Calculated properties

- the gas-phase dissociative ionization e⁻ + AuMe(PMe3) → Au(PMe3)⁺ + CH3 + 2 e⁻: r2SCAN-D4//ωB97X-D3(BJ) (remark: not checked against measurements) E_th (thermochemical, 0 K) 8.72 eV
- gas-phase ion-pair formation e⁻ + SnH3(vinyl) → SnH3⁻ + C2H3⁺ + e⁻: PBE0-D3(BJ)//ωB97X-D3(BJ) (remark: not checked against measurements) E_th (thermochemical, 0 K) 9.99 eV
- the gas-phase dissociative ionization e⁻ + Ta(iPr)F4 → Ta(iPr)F3⁺ (rearranged) + F + 2 e⁻: r2SCAN-D4//ωB97X-D3(BJ) (remark: not checked against measurements) E_th (thermochemical, 0 K) 12.73 eV
- gas-phase DI channel e⁻ + PH2Br → 2e⁻ + PH2⁺ + Br: B2GP-PLYP-D3(BJ)//ωB97X-D3(BJ) (remark: not checked against measurements) E_th (thermochemical, 0 K) 12.44 eV
- dissociative electron capture by gaseous ZrBr2 to give ZrBr⁻ and atomic bromine: B2GP-PLYP-D3(BJ)//ωB97X-D3(BJ) (remark: not checked against measurements; spin-contaminated) E_th (thermochemical, 0 K) 3.68 eV
- gas-phase electron-impact dissociative ionization BiO + e⁻ → O⁺ + Bi + 2e⁻: CCSD(T)//ωB97X-D3(BJ) (remark: not checked against measurements) E_th (thermochemical, 0 K) 17.12 eV
- the gas-phase ion-pair formation e⁻ + TeO → Te⁺ + O⁻ + e⁻: ωB97M-V//ωB97X-D3(BJ) (remark: not checked against measurements) E_th (thermochemical, 0 K) 11.09 eV
- gas-phase dissociative ionization e⁻ + GaMe2Et → GaMe2 + C2H5⁺ + 2 e⁻: r2SCAN-D4//ωB97X-D3(BJ) (remark: not checked against measurements) E_th (thermochemical, 0 K) 11.03 eV
- gas-phase dissociative electron attachment e⁻ + GaMe2(CF3) → GaMe(CF3) + CH3⁻: B2GP-PLYP-D3(BJ)//ωB97X-D3(BJ) (remark: not checked against measurements) E_th (thermochemical, 0 K) 3.28 eV
- the gas-phase dissociative ionization e⁻ + AlMe2(PH3) → AlMe2 + PH3⁺ + 2 e⁻: CCSD(T)//ωB97X-D3(BJ) (remark: not checked against measurements) E_th (thermochemical, 0 K) 10.21 eV
- GaBr3⁺ + C2H4 + 2e⁻ channel in electron ionization of gas-phase GaBr3(C2H4): PBE0-D3(BJ)//ωB97X-D3(BJ) (remark: not checked against measurements) E_th (thermochemical, 0 K) 10.65 eV
- dissociative electron capture by gaseous SnOI2 to give SnOI⁻ and atomic iodine: B2GP-PLYP-D3(BJ)//ωB97X-D3(BJ) (remark: not checked against measurements) E_th (thermochemical, 0 K) -1.50 eV
- gas-phase reaction e + CHF2Cl → CHF2 + Cl⁺ + 2e: CCSD(T)//ωB97X-D3(BJ) E_th (thermochemical, 0 K) 16.54 eV
- gas-phase dissociative ionization e⁻ + Cu(acac)(OH2) → Cu(acac)⁺ + H2O + 2 e⁻, acac: acetylacetonato: ωB97M-V//ωB97X-D3(BJ) (remark: not checked against measurements; the double hybrid and the other functionals disagree) E_th (thermochemical, 0 K) 8.41 eV
- the gas-phase dissociative ionization e⁻ + ZrCl2(OtBu) → ZrCl(OtBu)⁺ + Cl + 2 e⁻: B2GP-PLYP-D3(BJ)//ωB97X-D3(BJ) (remark: not checked against measurements) E_th (thermochemical, 0 K) 11.63 eV
- dissociative electron capture by gaseous H2O to give OH⁻ and atomic hydrogen: CCSD(T)//ωB97X-D3(BJ) (remark: not checked against measurements) E_th (thermochemical, 0 K) 3.26 eV
- gas-phase dissociative ionization e⁻ + SiMeF3 → SiF3 + CH3⁺ + 2 e⁻: r2SCAN-D4//ωB97X-D3(BJ) (remark: not checked against measurements) E_th (thermochemical, 0 K) 14.20 eV
- gas-phase dissociative ionization e⁻ + MoMe(CO) → Mo(CO)⁺ + CH3 + 2 e⁻: ωB97M-V//ωB97X-D3(BJ) (remark: not checked against measurements) E_th (thermochemical, 0 K) 8.84 eV
- capture of a free electron by vapor-phase IrI(CO) with dissociation to IrI⁻ + CO: PBE0-D3(BJ)//ωB97X-D3(BJ) (remark: not checked against measurements; a ground state's spin is unsure) E_th (thermochemical, 0 K) 0.73 eV
- gas-phase dissociative ionization e⁻ + ZnMe(iPr) → ZnMe + iPr⁺ + 2 e⁻: PBE0-D3(BJ)//ωB97X-D3(BJ) (remark: not checked against measurements) E_th (thermochemical, 0 K) 9.87 eV
- NC4H8⁺ (rearranged structure) + InCl2⁻ ion-pair channel of electron collisions with InCl2(NC4H8) in the gas phase, ligand: pyrrolidino: r2SCAN-D4//ωB97X-D3(BJ) (remark: not checked against measurements) E_th (thermochemical, 0 K) 4.22 eV
- the gas-phase dissociative ionization e⁻ + ZrCl(NH2)3 → Zr(NH2)3 + Cl⁺ + 2 e⁻: CCSD(T)//ωB97X-D3(BJ) (remark: not checked against measurements) E_th (thermochemical, 0 K) 18.12 eV
- the gas-phase dissociative electron attachment e⁻ + MoCpCl → MoCp⁻ + Cl: ωB97M-V//ωB97X-D3(BJ) (remark: not checked against measurements) E_th (thermochemical, 0 K) 4.36 eV
- the gas-phase dissociative electron attachment e⁻ + Zr(NEtMe)3 → Zr(NEtMe)2 + NEtMe⁻: B2GP-PLYP-D3(BJ)//ωB97X-D3(BJ) (remark: not checked against measurements; a ground state's spin is unsure) E_th (thermochemical, 0 K) 3.39 eV
- the gas-phase dissociative ionization e⁻ + GaH(NMe2) → Ga(NMe2) + H⁺ + 2 e⁻: CCSD(T)//ωB97X-D3(BJ) (remark: not checked against measurements) E_th (thermochemical, 0 K) 14.91 eV
- gas-phase dissociative electron attachment e⁻ + EtNH2 → C2H5 + NH2⁻, parent molecule: ethylamine: r2SCAN-D4//ωB97X-D3(BJ) (remark: not checked against measurements) E_th (thermochemical, 0 K) 2.70 eV
- the gas-phase dissociative ionization e⁻ + SiMe2(OSiH3) → SiMe2⁺ + SiH3O + 2 e⁻: ωB97M-V//ωB97X-D3(BJ) (remark: not checked against measurements) E_th (thermochemical, 0 K) 12.13 eV
- gas-phase dissociative electron attachment e⁻ + InH2(OMe) → InH(OMe)⁻ + H: B2GP-PLYP-D3(BJ)//ωB97X-D3(BJ) (remark: not checked against measurements) E_th (thermochemical, 0 K) 1.05 eV
- OH⁻ formation from gaseous RuO2(OH)2 by electron-induced ion-pair dissociation, leaving RuO2(OH)⁺: B2GP-PLYP-D3(BJ)//ωB97X-D3(BJ) (remark: not checked against measurements) E_th (thermochemical, 0 K) 10.82 eV
- dissociative electron attachment to gas-phase SiFCl3 yielding Cl⁻ and SiFCl2: ωB97M-V//ωB97X-D3(BJ) (remark: not checked against measurements) E_th (thermochemical, 0 K) 1.29 eV
- gas-phase dissociative electron attachment e⁻ + WF5(OtBu) → WF4(OtBu)⁻ + F: ωB97M-V//ωB97X-D3(BJ) (remark: not checked against measurements) E_th (thermochemical, 0 K) 3.16 eV
- gas-phase dissociative ionization e⁻ + AlMe2(NSi2H6) → AlMe(NSi2H6)⁺ (rearranged) + CH3 + 2 e⁻: PBE0-D3(BJ)//ωB97X-D3(BJ) (remark: not checked against measurements) E_th (thermochemical, 0 K) 9.58 eV